Simulation summary

MnFe11B6 (Fmm2)
functional: DFT (r2SCAN)
net magnetic moment: 1.58 μB per atom